First-principles data

α-quartz silica, H_i–O_i pair, charge 0, spin 1/2, about C1 symmetry, nucleus: O with 1 H at 0.98 Å and 1 Si at 1.95 Å, part of the defect and with the most spin
functional: PBEsol on HSE06 geometries
a_iso(¹⁷O): -26.9 MHz
uniaxial hyperfine constant b of the oxygen-17 nucleus (A∥ = a + 2b): -104 MHz
quadrupolar coupling constant χ of oxygen-17: 9.10 MHz
atomic spin population (Voronoi partitioning): 0.600 electrons

monoclinic HfO2 [P21/c], F on O's site next to interstitial H, charge +1, spin 1/2, on the O site with 3 Hf at a mean 2.08 Å, about C1 symmetry, nucleus: O with 4 Hf at 2.12 to 2.29 Å, 2.13 Å from the atom with the most spin
functional: r²SCAN on HSE06 geometries
remark: this charge is never the stable one; in a test radical the isotropic part was over 25% off the all-electron value
a_iso(¹⁷O): -8.29 MHz
uniaxial hyperfine constant b of the oxygen-17 nucleus (A∥ = a + 2b): -6.85 MHz